First-principles data

Q: What does PBEsol give for γ-trisilicon tetranitride?
A: The 50th-percentile optical transition energy is 9.956 eV.

Task: estimate the r²SCAN+D3(BJ) result for Hf2ZrNbS8 (space group P3m1, #156) (at 8 GPa).
Answer: volume 19 Å3/atom